## Σ11 (113)[1-10] symmetric tilt grain boundary of CaF2-structured CoSi2 with substitutional S on Co sites, boundary loaded with 1.07 solute atoms per nm²
DFT (r2SCAN) results
remark: not checked against measurements
segregation energy from the same sort of site in bulk CoSi2 (negative if bound) at the most stable site: -0.77 eV